Calculated properties

r2SCAN+rVV10 gives Ba2SrSnSe4 (space group P2/m) a bulk modulus of 45 GPa. r2SCAN+U predicts that Cr1 La1 O6 Ti1 (space group P$\bar{3}$1c, #163) has an effective density of valence states at 300 K of 3.3e+20 per cm³, a distance to the next valence band of its spin of 0.00 eV and a distance to the valence top of the other spin of 0.70 eV. r2SCAN gives Mg17 Si1 Zn11 (space group Cm, #8) a plasma frequency of 3.67 eV, a rms Fermi velocity of 5.25 ×10⁵ m/s, a resistivity times mean free path of 20.9 ×10⁻¹⁶ Ω m², a lowest plasma frequency of 3.53 eV, a highest plasma frequency of 3.78 eV and a resistivity times mean free path along best axis of 19.6 ×10⁻¹⁶ Ω m². r2SCAN gives As2 Fe4 Y1 (space group P4$_{2}$/mnm, #136) a quadrupole coupling size (As) of 32.1 MHz and a highest NQR line (As) of 16.4 MHz. r2SCAN predicts that Bi1 K2 O8 P1 W1 (space group Ibca, #73) has an elastic constant (C11) of 109 GPa, an elastic constant (C12) of 37.9 GPa, an elastic constant (C13) of 22.5 GPa, an elastic constant (C22) of 117 GPa, an elastic constant (C23) of 27.2 GPa and an elastic constant (C33) of 86.6 GPa. r2SCAN+U+rVV10 predicts that Cl8 Co2 K1 Sb1 (space group R$\bar{3}$, #148) has a field gradient Vzz (K) of 0.59 ×10²¹ V/m², a field gradient's asymmetry (K) of 0.00, a quadrupole coupling size (K) of 0.863 MHz, a highest NQR line (K) of 0.431 MHz, a field gradient Vzz (Co) of 0.85 ×10²¹ V/m² and a field gradient's asymmetry (Co) of 0.00. r2SCAN+U+rVV10 predicts that HgFeO3 (space group P21/m) has an electrons per atom (filled shells, Hg 5d) of 9.7, a band centre from the valence band top (filled shells, Hg 5d) of -5.61 eV, an electrons per atom (filled shells, Fe 3d) of 5.7, a band centre from the valence band top (filled shells, Fe 3d) of -5.74 eV, an electrons per atom (filled shells, O 2p) of 5.0 and a band centre from the valence band top (filled shells, O 2p) of -3.20 eV. r2SCAN predicts that Cu4 Mg2 Sr1 (space group I4/mcm, #140) has an electrons per atom (filled shells, Cu 3d) of 9.8 and a band centre from the Fermi level (filled shells, Cu 3d) of -3.05 eV. r2SCAN+rVV10 predicts that C4H6AgN3O3S (space group P-1) has a bulk modulus of 20 GPa. r2SCAN gives Ag1 Au2 Ca5 (space group I4/mcm, #140) a width of hyperbolic range of 0.00 eV and a mean interband ε2 from 800 to 2500 nm of 37. r2SCAN predicts that Ga1 Rh1 Sn3 (space group C2/m, #12) has a resistivity times mean free path along worst axis of 20.8 ×10⁻¹⁶ Ω m². HSE06 predicts that Cr2 Ga1 Mn3 (space group P4/mmm, #123) has a calculated band gap of 0.00 eV.